Simulation summary

optB88-vdW//rev-vdW-DF2 predicts that HCOOH* → HCOO* + H* on EtCp-precovered Ir(211) (1.6 EtCp/nm²) (slab area 1.82 × 10⁻¹⁴ cm² per cell) (remark: the same calculation in rev-vdW-DF2 missed its lab check on clean surfaces' barriers) has an E$_{TS}$ − E$_{IS}$, with the adsorbed reactant as initial state of 0.11 eV and a reverse barrier referenced to the products adsorbed separately of 1.31 eV.
rev-vdW-DF2//r2SCAN+rVV10 gives the reaction O-H* + O-NbCl4* → (O)2NbCl3* + HCl (later ligand exchange; following O-H* + NbCl5 → O-NbCl4* + HCl; the grafted Nb is bonded to one O and one OH of the surface) on a-SiO$_2$ surface, OH coverage 4.1 nm⁻² (slab model with a 1.45 nm² lateral cell) (remark: r2SCAN+rVV10 missed its lab check on barriers; a higher saddle may lie on the way; one patch of a glass that a learned potential made) an activation energy E$_a$ of 0.55 eV, a backward barrier from the adsorbed products of 0.15 eV and an effective energy barrier including the desorption step (largest climb from any state to any later state) of 0.74 eV.
PBEsol ΔSCF on r2SCAN+rVV10 geometries predicts that a C atom (in C5HF4O2; bonded to 2 F and C; one of 2 alike) of reacted hexafluoroacetylacetone (enol) (split into C5HF4O2 (on Ti), 2 × F (on Ti) and H (on Ti)) on adsorbate-free Ti (0001) facet (adsorbed at an areal density of 0.84/nm²) (remark: its lab check passed, but had no case like this; other products may be lower) has a binding energy of the C 1s photoemission line (zero at the Fermi level, calibrated using one measured line) of 288.32 eV.
HISS predicts that a Ge vacancy near the interface of GeO2 on Ge(001) (7.9 Å into the Ge from interface 1, at a site bonded to 4 Ge) (remark: one site in one model; one charge is only metastable; not converged with the cell's size; the same calculation in HSE06 missed its lab check) has a Fermi energy relative to the Ge VBM at which charge states +1 and 0 are equally stable of -0.12 eV.